PET-OMat-S (machine-learned potential) gives tetragonal Li₈Cu (space group I4/mmm) (ε_biax = -1% in the (100) plane) an energy relative to the unstrained cell of 0.379 meV/atom and a mean in-plane stress, positive in tension of -0.350 GPa.

rSCAN predicts that cubic titanium(III) phosphide (space group Fm-3m) (with the lattice vectors of ScP) has a density of states within about 0.2 eV of the Fermi level of 0.901 states/eV per atom and a mean Fermi velocity of 4.168 10⁵ m/s.

SCAN gives K2SBr3Cl3 (space group Fmm2) a formation energy of -1.10 eV per atom.

HSE predicts that monoclinic C₃H₉Br₂IS (space group C2/c) has a longest distance from H to its first shell of neighbours of 1.090 Å.

GLLB-SC gives monoclinic PbTiAs₂O₈ (space group C2/m) a calculated smallest direct gap of 4.386 eV.

mBEEF predicts that rhombohedral LaY₂B₆ (space group R-3m) (ε_biax = +3% in the (0001) plane) has a volume of 13.2 Å³ per atom.

GGA-PBEsol predicts that rhombohedral MnCo₄In₃ (space group R-3m) has a net magnetic moment of 0.67 μB per atom.

PBEsol+DMFT predicts that Pt3Ni7 (space group Amm2) has a largest lasting moment of a d shell in the paramagnet of 0.356 μB, a largest instantaneous moment of a d shell of 1.062 μB and a mass enhancement of the quasiparticles of 1.988.